{"formula": "trigonal Co-Ag-Cu compound Co3Ag4Cu5", "sg": "No. 156", "xc": "HSE06 hybrid DFT", "calculated band gap E_g [eV]": 0.0}
{"formula": "Pt3C", "sg": "P6322", "xc": "HSE06 hybrid DFT", "calculated band gap E_g [eV]": 0.0}
{"formula": "orthorhombic ruthenium aluminum germanide Ru4Al5Ge", "sg": "No. 65", "xc": "rMS-RPBEl", "calculated band gap E_g [eV]": 0.0}
{"formula": "Cd2Sn2Se3Te", "sg": "Amm2", "xc": "HSE06 hybrid DFT", "calculated band gap E_g [eV]": 0.0}
{"formula": "Pb3CdSSe3", "sg": "Imm2", "xc": "M06-SX", "calculated band gap E_g [eV]": 1.5}
{"formula": "monoclinic C4H9PO4Se", "sg": "No. 7", "xc": "HLE17", "calculated band gap E_g [eV]": 4.2}
{"formula": "trigonal scandium indium aluminum nitride ScInAlN3", "sg": "No. 156", "case": "+2.4% uniaxial strain along [0001], other dimensions held", "xc": "HSE06 hybrid DFT", "calculated band gap E_g [eV]": 1.9}
{"formula": "orthorhombic Pu-Sn compound PuSn2", "sg": "No. 65", "xc": "HSE06 hybrid DFT", "remark": "doubtful: it relaxed to a cell whose proportions differ from the given one's by over 8%", "calculated band gap E_g [eV]": 0.0}